DFT results

DD-PBE0 on HSE06 geometries predicts that a substitutional Au impurity complexed with a substitutional Sb impurity in c-silicon (charge -1, spin 1/2, about Cs symmetry, nucleus: Si with 4 Si at 2.32 to 2.36 Å, 3.84 Å from the atom with the most spin, mean of 2 alike) (remark: the isotropic part lacks core polarization) has a ²⁹Si isotropic hyperfine coupling constant of -18.0 MHz and a ²⁹Si anisotropic hyperfine parameter b (with A∥ = a + 2b) of -2.48 MHz.
PBEsol on HSE06 geometries predicts that P substituting for Si complexed with vanadium substituting for Si in 4H-silicon carbide (4H polytype, charge +1, spin 1/2, on the quasi-cubic site of Si and the quasi-cubic site of Si, about C1 symmetry, nucleus: Si with 4 C at 1.88 to 1.90 Å, 3.13 Å from the atom with the most spin, mean of 2 alike) (remark: the isotropic part lacks core polarization) has a ²⁹Si isotropic hyperfine coupling constant of -25.2 MHz and a ²⁹Si anisotropic hyperfine parameter b (with A∥ = a + 2b) of -1.19 MHz.
HSE predicts that As on Si's site next to Sn on Si's site in alpha-quartz SiO2 (P3221) (charge 0, spin 1/2, about C1 symmetry, nucleus: Si with 4 O at 1.60 to 1.63 Å, 3.18 Å from the atom with the most spin) (remark: this charge is never the stable one; the isotropic part lacks core polarization) has a ²⁹Si isotropic hyperfine coupling constant of -6.21 MHz and a ²⁹Si anisotropic hyperfine parameter b (with A∥ = a + 2b) of -2.20 MHz.
PBEsol on HSE06 geometries predicts that C on Si's site next to Mg on Si's site in β-Si3N4 (P63/m) (charge -1, spin 1/2, about C1 symmetry, nucleus: Si with 4 N at 1.68 to 1.75 Å, 3.24 Å from the atom with the most spin) (remark: the isotropic part lacks core polarization) has a ²⁹Si isotropic hyperfine coupling constant of 10.4 MHz and a ²⁹Si anisotropic hyperfine parameter b (with A∥ = a + 2b) of -0.81 MHz.